a test of r2SCAN+U's magnetic order (no splitting calculated) predicts that Co2FeSb3O12 (P21/c) has a HSE06 mean altermagnetic band splitting of 0.000 eV.
Experimentally, HfO2 (monoclinic, P21/c) has a formation enthalpy of -1144.7 kJ/mol (298 K). vdW-DF3-opt2 gives hafnia (HfO2) (P-3m1) a heat of formation of -3.4 eV/atom.
DFT (PBE) predicts that Cs4TiS4 (P-43m) has a calculated minimum direct band gap of 2.58 eV.
r2SCAN+U gives LiCaVO4 (I-4) a cell volume per atom of 12 Å3/atom.
DFT (PBE) gives Cr4SiB4 (P42/mmc) (ISPIN = 1) a heat of formation of -0.5 eV/atom.
DFT (r2SCAN) predicts that PtIn (P63/mmc) has a calculated density of 12.66 g cm⁻³, an E_hull (compound itself excluded from the hull) of -34 meV per atom, an E_coh per atom of 4.67 eV/atom and a density of states at the Fermi level of 0.30 per eV per atom.
hybrid DFT (HSE06) predicts that NaLaO2 (I41/amd) has a calculated E_gap of 4.7 eV.
r2SCAN+U predicts that Mn7O8 (I-4) has a heat of formation of -1.8 eV/atom.